Calculated properties

1. MnNi2CuN (space group P4/mmm): LDA (remark: not the ground state) net spin moment 0.68 μB/atom
2. BaMnGe (space group P4/nmm), -3% biaxial strain in the (100) plane, other dimensions held: r2SCAN net spin moment 1.34 μB/atom
3. PtRhCu2 (space group Cmmm), on the lattice of PtAgCu2: PBEsol net spin moment 0.00 μB/atom
4. Fe3GaSi2 (space group P6/mmm), -1.6% biaxial strain in the (0001) plane: TM net spin moment 0.00 μB/atom
5. TiMnTe4 (space group P-3m1), +2.25% shear strain between [11-20] and [0001]: PBEsol+SOC net spin moment 0.47 μB/atom
6. Ba2CrTaO6 (space group Fm-3m): PBEsol+SOC (remark: not the ground state) net spin moment 0.30 μB/atom
7. GdSnN (space group P4/nmm), at 2 GPa: optB86b-vdW+U net spin moment 2.21 μB/atom
8. Y2Mn2IrRuGe4 (space group C222): HSE12 net spin moment 0.72 μB/atom